First-principles data

According to SCAN+rVV10, a neutral Nb-on-Ta antisite (Nb_{Ta}) in cubic NbTa₃K₄O₁₂ in Im-3m (40-atom cell, from the pure elements) has a defect formation enthalpy ΔHf of 0.49 eV.
At the optB88-vdW level, a neutral interstitial N atom (Nᵢ) in Rh₂Lu Laves phase (24-atom cell, Lu-rich) (remark: doubtful: it includes the strain energy of another functional's geometry) shows a defect formation enthalpy ΔHf of 0.95 eV.
At the r2SCAN+D4 level, a neutral Se interstitial in ZnAl2Se4 in P-42m (56-atom cell, from the pure elements) (remark: doubtful: it includes the strain energy of another functional's geometry) shows a defect formation enthalpy ΔHf of 2.28 eV.
According to rVV10, a neutral Se vacancy (V_{Se}) (site 2 of 5) in trigonal W₃TaSe₅Te₃ in P3m1 (48-atom cell, from the pure elements) has a defect formation enthalpy ΔHf of 3.44 eV.
At the r2SCAN+rVV10 level, a neutral Cu vacancy in Ba4Cu3O6Se in Im-3m (28-atom cell, from the pure elements) shows a defect formation enthalpy ΔHf of 1.66 eV.
At the r2SCAN+rVV10 level, a neutral Zn vacancy (V_{Zn}) (next to 2 Ag and 10 Zn) in hexagonal Zn₅Ag in P-62m (36-atom cell, Zn-rich) (remark: doubtful) shows a defect formation enthalpy ΔHf of 0.36 eV.
At the r2SCAN level, a neutral Sb-on-P antisite (site 2 of 2) in In3NPSb in Cm (36-atom cell, from the pure elements) shows a defect formation enthalpy ΔHf of 0.92 eV.
According to HSE06, a neutral Hf vacancy (V_{Hf}) in hexagonal Zr₅HfN₆ in P-6m2 (48-atom cell, from the pure elements) (remark: doubtful: it includes the strain energy of another functional's geometry) has a defect formation enthalpy ΔHf of 4.34 eV.
According to PET-OMAD-S (machine-learned potential), a neutral Y self-interstitial (Yᵢ) in hexagonal CuYSi in P6₃/mmc (24-atom cell, from the pure elements) has a defect formation enthalpy ΔHf of 2.88 eV.
According to r2SCAN, a neutral C self-interstitial (Cᵢ) in orthorhombic Si₆C₅Ge in C222 (72-atom cell, from the pure elements) has a defect formation enthalpy ΔHf of 4.17 eV.
According to SevenNet-l3i5+D3(BJ) (machine-learned potential), a neutral Al vacancy (V_{Al}) (site 3 of 6) in rhombohedral Al₆GaP₄As₃ in R3m (42-atom cell, from the pure elements) has a defect formation enthalpy ΔHf of 3.78 eV.
At the rVV10 level, a neutral Mg vacancy (V_{Mg}) (next to 4 Ag and 10 Mg) in trigonal GaAg₂Mg₆ in P-3m1 (36-atom cell, from the pure elements) (remark: doubtful: it includes the strain energy of another functional's geometry) shows a defect formation enthalpy ΔHf of 0.17 eV.
At the r2SCAN level, a neutral Pt vacancy (V_{Pt}) (10-fold site) in hexagonal AlPtHf in P-62c (36-atom cell, from the pure elements) shows a defect formation enthalpy ΔHf of 4.34 eV.
At the HSE06 level, a neutral N vacancy (site 3 of 5) in TaWMo3N5 in P3m1 (40-atom cell, from the pure elements) (remark: doubtful: it includes the strain energy of another functional's geometry) shows a defect formation enthalpy ΔHf of 1.91 eV.
According to HSE06, a neutral Zr self-interstitial (Zrᵢ) in cubic Bi₃Zr₄ in I-43d (28-atom cell, Zr-rich) (remark: doubtful: it includes the strain energy of another functional's geometry) has a defect formation enthalpy ΔHf of 2.41 eV.
According to PET-MAD-S 1.6 (machine-learned potential), a neutral Sb-on-In antisite (Sb_{In}) in a sheet of InSbSe₃ (35-atom cell, from the pure elements) has a defect formation enthalpy ΔHf of 0.91 eV.
According to r2SCAN, a neutral Mg vacancy (V_{Mg}) in orthorhombic InMgCa in Pnma (24-atom cell, from the pure elements) has a defect formation enthalpy ΔHf of 1.25 eV.
According to PBEsol, a neutral Cu-on-Si antisite (Cu_{Si}) (3-fold site) in orthorhombic Cu₄La₂CaSi₄ in Immm (33-atom cell, from the pure elements) has a defect formation enthalpy ΔHf of 1.47 eV.
According to BEEF-vdW, a neutral Pb-on-Se antisite (Pb_{Se}) (next to 2 Cd and 4 Sn) in orthorhombic Sn₂CdPbSe₄ in Pmmm (32-atom cell, from the pure elements) (remark: doubtful: it includes the strain energy of another functional's geometry) has a defect formation enthalpy ΔHf of 2.27 eV.
According to PBEsol, a neutral Y self-interstitial (Yᵢ) in tetragonal NiIrY₂B₂N₂ in P-4m2 (32-atom cell, from the pure elements) has a defect formation enthalpy ΔHf of 7.98 eV.
At the MACE-MPA-0 (machine-learned potential) level, a neutral H interstitial in CrCo2Ga in P4/mmm (32-atom cell, from the pure elements) shows a defect formation enthalpy ΔHf of -0.17 eV.
According to PET-OMat-S (machine-learned potential), a neutral Mg-on-In antisite (Mg_{In}) (site 1 of 3) in tetragonal In₅AgMg₄ in P4/mmm (40-atom cell, from the pure elements) (remark: doubtful: it relaxed to a cell whose proportions differ from the given one's by over 8%) has a defect formation enthalpy ΔHf of 0.15 eV.
According to r2SCAN+SOC, a neutral Sb vacancy (V_{Sb}) in orthorhombic Ag₂Na₄PSb in Amm2 (32-atom cell, from the pure elements) (remark: doubtful: it includes the strain energy of another functional's geometry) has a defect formation enthalpy ΔHf of 2.85 eV.
According to r2SCAN, a neutral S vacancy (V_{S}) (next to 6 Pb) in rhombohedral Pb₃MgS₄ in R-3m (32-atom cell, from the pure elements) has a defect formation enthalpy ΔHf of 2.35 eV.
At the OFR2 level, a neutral Mo vacancy (V_{Mo}) (13-fold site) in trigonal Mo₅Hf₅Ge₆ in P321 (32-atom cell, from the pure elements) (remark: doubtful: it includes the strain energy of another functional's geometry) shows a defect formation enthalpy ΔHf of 1.07 eV.
At the PET-OMat-S (machine-learned potential) level, a neutral Br vacancy (site 2 of 3) in Rb2AgBr3 in Pnma (48-atom cell, from the pure elements) shows a defect formation enthalpy ΔHf of 2.62 eV.
At the PET-OMat-S+D3(BJ) (machine-learned potential) level, a neutral In-on-Al antisite in In2GaAl3As6 in P31m (36-atom cell, from the pure elements) shows a defect formation enthalpy ΔHf of 0.46 eV.
According to MS1, a neutral Pd self-interstitial (Pdᵢ) in monoclinic PdBa₄SeI₂ in P2/m (32-atom cell, from the pure elements) (remark: doubtful: it includes the strain energy of another functional's geometry) has a defect formation enthalpy ΔHf of -0.29 eV.
At the mBEEF level, a neutral O vacancy (V_{O}) (next to 5 Li and 1 Ta) in monoclinic TaLi₃O₄ in C2/m (48-atom cell, from the pure elements) (remark: doubtful: it includes the strain energy of another functional's geometry) shows a defect formation enthalpy ΔHf of 5.94 eV.
At the SevenNet-l3i5 (machine-learned potential) level, a neutral P-on-Rh antisite (P_{Rh}) in tetragonal Rh₂SrP₂ in I4/mmm (25-atom cell, from the pure elements) shows a defect formation enthalpy ΔHf of 2.39 eV.
At the r2SCAN level, a neutral Mg vacancy (V_{Mg}) (9-fold site) in orthorhombic CuMgAs in Pnma (48-atom cell, from the pure elements) (remark: doubtful) shows a defect formation enthalpy ΔHf of 1.16 eV.
According to PBEsol, a neutral Ge-on-Si antisite (next to 5 Si and 5 W) in W3GeSi5 in Fmm2 (27-atom cell, from the pure elements) has a defect formation enthalpy ΔHf of 0.71 eV.